Simulation summary

Calculations on ordered Hf₀.₂₅Zr₀.₇₅O₂ [Pm, #6] (biaxially strained by +2.4% in the (001) plane) with PBE (remark: doubtful) yield an electron effective mass of 1.71 m_e.